DFT results

rev-vdW-DF2 predicts that O-precovered Rh(111) (11.9 × 10¹⁴ O cm⁻²): H₂* → 2 H* (1.01 nm² cell) has a length of the breaking H-H bond at the TS of 1.26 Å, a ν_imag of the transition state (magnitude, slab frozen) of 751 cm-1, a Bader charge on the adsorbate in the transition state (net) of 0.04 e and a ZPE(TS) − ZPE(reactant state) of -0.07 eV. rev-vdW-DF2 predicts that the reaction H₂* + I* → HI* + H* on Si-terminated tetragonal MoSi₂(112) has a length of the breaking H-H bond at the TS of 1.10 Å, a H-I bond length in the transition state (forming bond) of 1.83 Å, a ν_imag of the transition state (magnitude, slab frozen) of 185 cm-1, a Bader charge on the adsorbate in the transition state (net) of -0.53 e and a ZPE(TS) − ZPE(reactant state) of -0.02 eV. rev-vdW-DF2 predicts that the reaction H2* → 2 H* on Ru(0001) precovered with 1.3 cymene per nm² (1.59 nm² cell, cymene: p-cymene) has a length of the breaking H-H bond at the TS of 1.11 Å, a ν_imag of the transition state (magnitude, slab frozen) of 644 cm-1 and a Bader charge on the adsorbate in the transition state (net) of -0.14 e.